At the DFT-PBEsol level, TaBeB (space group P-6m2) shows a phonon contribution to the resistivity at T = 300 K along the best-conducting axis, including spin-orbit effects of 11.11 μΩ cm, a resistivity anisotropy ρ_max/ρ_min with SOC of 1.07, a phonon-limited resistivity at 77 K from the Ziman formula, including spin-orbit coupling of 1.15 μΩ cm, a phonon-limited TCR at 300 K with SOC of 0.47 % per K, a τ_Drude (300 K, SOC) of 125.1 fs and a plasma frequency (PBEsol+SOC) of 1.86 eV.
At the DFT-PBEsol level, B2 TiOs (space group Pm-3m) shows a phonon contribution to the resistivity at T = 300 K along the best-conducting axis, including spin-orbit effects of 4.64 μΩ cm, a resistivity anisotropy ρ_max/ρ_min with SOC of 1, a phonon-limited resistivity at 77 K from the Ziman formula, including spin-orbit coupling of 0.43 μΩ cm, a phonon-limited TCR at 300 K with SOC of 0.4 % per K, a τ_Drude (300 K, SOC) of 57.0 fs and a plasma frequency (PBEsol+SOC) of 4.30 eV.
According to DFT-PBEsol, Li2IrPd (space group P-6m2) has a phonon contribution to the resistivity at T = 300 K along the best-conducting axis, including spin-orbit effects of 5.49 μΩ cm, a phonon-limited resistivity at 77 K from the Ziman formula, including spin-orbit coupling of 1.37 μΩ cm, a phonon-limited TCR at 300 K with SOC of 0.36 % per K, a τ_Drude (300 K, SOC) of 18.8 fs, a plasma frequency (PBEsol+SOC) of 5.68 eV and a resistivity of a square wire of width 8 nm at 300 K, including spin-orbit coupling of 11.5 μΩ cm.